Calculated properties

## AuRu$_2$Y$_3$ (P4/mmm, No. 123)
r2SCAN results
mean atomic volume: 20.7 A^3/atom

## Cu$_4$InLa (F-43m, No. 216), +2% (001) biaxial strain, out-of-plane dimension fixed
r2SCAN results
remark: doubtful: the gap is so narrow that the bands may be crossed or inverted
calculated VBM–CBM gap: 0.07 eV

## Al$_3$GeRu$_4$ (Pmmm, No. 47)
SCAN+rVV10 results
formation energy: -0.75 eV atom⁻¹

## Al$_3$AsSb$_2$ (P6$_3$mc, No. 186)
PET-OMat-S (machine-learned potential) results
compression modulus: 53 GPa

## CoSiSn (P2$_1$/m, No. 11)
PBEsol results
DOS near E$_F$ (about ±0.2 eV): 0.366 states/eV per atom
Hill shear modulus: 46.73 GPa
polycrystalline Young's modulus (Hill): 124.6 GPa
ν (Hill average): 0.333
speed of sound (longitudinal, polycrystalline): 5.038 km s⁻¹
speed of sound (shear waves, polycrystal): 2.521 km s⁻¹

## MoWAl (Fmm2), on the lattice of TiWAl
PBEsol results
total EPC strength λ: 0.900
electron mean free path at room temperature: 3.299 nm

## BaBi2O4 (C2/m), +2.4% biaxial strain in the (100) plane
HSE06+D3(BJ) results
calculated VBM–CBM gap: 3.64 eV

## Cu2GeSTe2 (Imm2), -1.5% uniaxial strain along [001]
PET-OMat-S (machine-learned potential) results
lowest optical-branch frequency at the BZ center (negative for an imaginary mode): 49.67 cm⁻¹

## Ca4Zn3CdSi4 (Imm2)
optB88-vdW results
remark: doubtful: it includes the strain energy of another functional's geometry
formation energy: -0.47 eV atom⁻¹

## Hg$_6$MgSe$_5$Te$_2$ (R3m, No. 160), (0001)-plane biaxial strain: -2.4%
PET-OMAD-S+D3(BJ) (machine-learned potential) results
mean atomic volume: 28.4 A^3/atom

## B1 calcium oxide
PBEsol results
static dielectric constant ε$_0$: 15.7
experiment: static permittivity 11.6

## CGaMo$_2$ (R3m, No. 160)
HISS results
lowest optical-branch frequency at the BZ center (negative for an imaginary mode): 120.0 cm⁻¹

## AgAl$_4$ (C2/m, No. 12)
optPBE-vdW results
mean atomic volume: 17.0 A^3/atom

## O$_{12}$Sc$_5$WY (P1, No. 1), (001)-plane biaxial strain: -1%
PBEsol results
remark: without LO-TO splitting
highest Γ-point phonon frequency: 826 cm⁻¹

## Ba2InBiO6 (R-3)
PBEsol results
mass density: 7.673 g/cm3
average nearest-neighbor distance ⟨d$_{NN}$⟩: 2.231 Å
unit cell dimension a: 5.995 Å
c: 14.48 Å
avg. NN distance at the In site (6 neighbors): 2.154 Å

## CsHgLiS$_2$ (I-4m2, No. 119)
PET-MAD-S 1.6 (machine-learned potential) results
compression modulus: 26 GPa